According to rev-vdW-DF2, O_ad on the (0001) face of Ru (least tightly bound of 6 adsorbed O per cell (10.5 per nm²), on its energetically most favorable site, with the others kept on the surface) has a height of O above the clean surface's top atoms of 1.48 Å, a distance from O to the nearest Ru of 2.04 Å, a distance from O to the nearest other O of the layer of 3.12 Å and a Bader charge of O of -0.75 e.